{"formula": "C₁₂H₁₀MgO₅S", "sg": "C2/c, no. 15", "case": "V_Mg, in equilibrium with the phases into which the crystal would decompose", "xc": "r2SCAN+rVV10 with HSE06 band edges", "remark": "further charges may be stable", "defect formation energy at mid-gap [eV]": 3.38}
{"formula": "weberite-type Ca₂Sb₂O₇", "case": "V_Ca, site 4c at 0.25 0.25 0.25, in the growth that favours it most", "xc": "r2SCAN with HSE06 band edges", "defect formation energy at mid-gap [eV]": 2.94}